At the r2SCAN meta-GGA level, YAu2Si2 (space group I4/mmm) shows a density of electronic states g(E) within roughly 0.2 eV on either side of the Fermi level of 0.224 states/eV per atom, a G_Hill of 49.20 GPa, a VRH Young's modulus of 130.8 GPa, an elastic stiffness coefficient c11 of 186.8 GPa, an elastic stiffness coefficient c12 of 74.27 GPa and an elastic stiffness coefficient c13 of 109.2 GPa.
At the r2SCAN meta-GGA level, rhombohedral BaHfBi₂ (space group R-3m) (under biaxial strain of +1% in the (0001) plane) shows a density of electronic states g(E) within roughly 0.2 eV on either side of the Fermi level of 0.178 states/eV per atom, a mean Fermi velocity ⟨vF⟩ of 5.331 10⁵ m/s, a strain energy of 1.463 meV/atom and an average in-plane normal stress (+ tensile, − compressive) of 0.695 GPa.
At the v2-sregTM level, orthorhombic cobalt monoaluminide (space group Pmmn) shows a density of electronic states g(E) within roughly 0.2 eV on either side of the Fermi level of 0.785 states/eV per atom, a mean Fermi velocity ⟨vF⟩ of 2.391 10⁵ m/s, a spin polarization ratio near the Fermi energy of -18.64 % and a maximum spin magnetic moment on a single atom of 0.230 μ_B.
At the DFT (PBEsol) level, tetragonal BaMg (space group P4/mmm) shows a density of electronic states g(E) within roughly 0.2 eV on either side of the Fermi level of 0.859 states/eV per atom, a mean Fermi velocity ⟨vF⟩ of 4.981 10⁵ m/s, a free-carrier plasma energy averaged over all directions of 3.900 eV, an intraband plasma energy for polarisation parallel to the basal plane of 3.904 eV, a Drude plasma frequency for light polarized along c of 3.893 eV and a product of resistivity and electron mean free path, averaged over directions of 17.75 10⁻¹⁶ Ω m².
At the AM05 level, hexagonal Zr₂N₂Te (space group P6₃/mmc) shows a density of electronic states g(E) within roughly 0.2 eV on either side of the Fermi level of 0.121 states/eV per atom.
At the WC level, hexagonal Hf₄InAl (space group P-6m2) (in the unit cell of Sc₄InAl) shows a density of electronic states g(E) within roughly 0.2 eV on either side of the Fermi level of 1.001 states/eV per atom.
According to DFT (PBEsol), monoclinic MoNi (space group P2₁/m) has a density of electronic states g(E) within roughly 0.2 eV on either side of the Fermi level of 0.903 states/eV per atom, a G_Hill of 82.33 GPa, a VRH Young's modulus of 223.8 GPa, a free-carrier plasma energy averaged over all directions of 5.599 eV, a product of resistivity and electron mean free path, averaged over directions of 7.269 10⁻¹⁶ Ω m² and a Poisson's ratio (Voigt–Reuss–Hill average) of 0.359.
At the HISS+SOC level, cubic Pt₃Cd (space group Pm-3m) shows a density of electronic states g(E) within roughly 0.2 eV on either side of the Fermi level of 0.656 states/eV per atom.
According to r2SCAN meta-GGA, cubic MgRh₃B (space group Pm-3m) has a density of electronic states g(E) within roughly 0.2 eV on either side of the Fermi level of 0.700 states/eV per atom, a free-carrier plasma energy averaged over all directions of 4.573 eV and a product of resistivity and electron mean free path, averaged over directions of 10.23 10⁻¹⁶ Ω m².
According to HISS+SOC, cubic NbRu₃B (space group Pm-3m) has a density of electronic states g(E) within roughly 0.2 eV on either side of the Fermi level of 0.180 states/eV per atom, a G_Hill of 212.7 GPa, a VRH Young's modulus of 521.9 GPa, an elastic stiffness coefficient c11 of 681.5 GPa, an elastic stiffness coefficient c12 of 137.0 GPa and an elastic stiffness coefficient c44 of 180.2 GPa.
At the r2SCAN+rVV10 level, Cu2HfP2 (space group P-3m1) (at 4 GPa) shows a density of electronic states g(E) within roughly 0.2 eV on either side of the Fermi level of 0.105 states/eV per atom.
At the HISS+SOC level, Ti2Ru3In (space group P4/mmm) shows a density of electronic states g(E) within roughly 0.2 eV on either side of the Fermi level of 0.328 states/eV per atom.